In2PtSe5 (space group C2/c)
functional: r2SCAN+rVV10
total magnetic moment per atom: 0.00 μ_B/atom

Lu2RuO6 (space group P-1)
functional: r2SCAN
mean atomic volume: 12.2 Å3/atom